Computed values

At the DFT-PBE level, TiHf2NbO8 [Pmmm] (remark: doubtful) shows an electronic DOS in a window of about ±0.4 eV centered on the Fermi energy of 0.308 states/eV per atom.

According to DFT-PBEsol, Th2Co17 [R-3m] (-3% uniaxial strain along [11-20]) has an electronic DOS in a window of about ±0.4 eV centered on the Fermi energy of 1.226 states/eV per atom, a spin polarization near E<sub>F</sub> of -57.80 %, a maximum local spin moment of 1.607 μB, an elastic strain energy of 7.552 meV atom⁻¹ and an axial stress under uniaxial loading (tensile positive) of -6.236 GPa.

According to rSCAN, tetragonal NiMn<sub>3</sub>N [P-4m2] has an electronic DOS in a window of about ±0.4 eV centered on the Fermi energy of 0.499 states/eV per atom and a maximum local spin moment of 3.247 μB.

According to DFT (LDA), monoclinic Bi<sub>2</sub>Rh [P2<sub>1</sub>/c] (biaxial ε<sub>∥</sub> = -3%, (001) plane) has an electronic DOS in a window of about ±0.4 eV centered on the Fermi energy of 0.372 states/eV per atom.

At the DFT-PBEsol level, tetragonal AuLiSb [P4/nmm] shows an electronic DOS in a window of about ±0.4 eV centered on the Fermi energy of 0.450 states/eV per atom.

According to revTPSS, Mg10TlAl [C2] (on the lattice of Mg10TlIn) has an electronic DOS in a window of about ±0.4 eV centered on the Fermi energy of 0.403 states/eV per atom.

At the DFT-PBE level, monoclinic Nb<sub>3</sub>CN<sub>2</sub> [C2/m] (biaxial ε<sub>∥</sub> = -1.5%, (001) plane) shows an electronic DOS in a window of about ±0.4 eV centered on the Fermi energy of 0.425 states/eV per atom, an elastic strain energy of 8.771 meV atom⁻¹ and a mean in-plane normal stress in the tension-positive convention of -8.285 GPa.

At the DFT (LDA) level, monoclinic Al<sub>3</sub>B<sub>5</sub>As<sub>8</sub> [Cm] (biaxial ε<sub>∥</sub> = -1%, (010) plane) shows an electronic DOS in a window of about ±0.4 eV centered on the Fermi energy of 0.110 states/eV per atom, an elastic strain energy of 2.087 meV atom⁻¹ and a mean in-plane normal stress in the tension-positive convention of -2.024 GPa.

According to DFT (LDA), Zr2Pb4C3Ge3 [P3m1] has an electronic DOS in a window of about ±0.4 eV centered on the Fermi energy of 0.461 states/eV per atom.

According to rVV10, CdSn5Se6 [Cmm2] (+0.5% uniaxial strain along [010]) has an electronic DOS in a window of about ±0.4 eV centered on the Fermi energy of 0.179 states/eV per atom, an elastic strain energy of 0.088 meV atom⁻¹ and an axial stress under uniaxial loading (tensile positive) of 0.230 GPa.

According to DFT-PBE, skutterudite CoP<sub>3</sub> (biaxial ε<sub>∥</sub> = -0.75%, (111) plane) (remark: doubtful) has an electronic DOS in a window of about ±0.4 eV centered on the Fermi energy of 0.050 states/eV per atom.

At the DFT-PBEsol level, InAu3O2 [Pmma] (remark: doubtful: the average over energy may be far from the value at the Fermi level itself, and can even change the other way) shows an electronic DOS in a window of about ±0.4 eV centered on the Fermi energy of 0.193 states/eV per atom.

According to rev-vdW-DF2, monoclinic ZnC<sub>2</sub>S<sub>4</sub> [P2<sub>1</sub>/c] (-1% [001] uniaxial strain) has an electronic DOS in a window of about ±0.4 eV centered on the Fermi energy of 0.270 states/eV per atom, an elastic strain energy of 0.229 meV atom⁻¹ and an axial stress under uniaxial loading (tensile positive) of -0.263 GPa.

According to DFT-PBE, orthorhombic NiFeZnO<sub>4</sub> [Imma] has an electronic DOS in a window of about ±0.4 eV centered on the Fermi energy of 0.441 states/eV per atom and a maximum local spin moment of 1.298 μB.

At the AM05 level, rhombohedral Ir<sub>3</sub>RuO<sub>8</sub> [R-3] (biaxial ε<sub>∥</sub> = -1.6%, (0001) plane) (remark: doubtful) shows an electronic DOS in a window of about ±0.4 eV centered on the Fermi energy of 0.567 states/eV per atom.

At the DFT-PBEsol level, tetragonal Mn<sub>3</sub>S<sub>2</sub>Se [I-4m2] (without spin polarization) shows an electronic DOS in a window of about ±0.4 eV centered on the Fermi energy of 1.085 states/eV per atom and an energy difference ΔE with respect to the ferromagnetically initialised state of 179.9 meV per Mn atom.